1. MgZn3Se2Te2 (space group Pm): DFT (r2SCAN) formation energy per atom -0.80 eV/atom
2. CoSb6Te2 (space group P-62m): PET-OMat-S (machine-learned potential) volume per atom 27.0 Å³/atom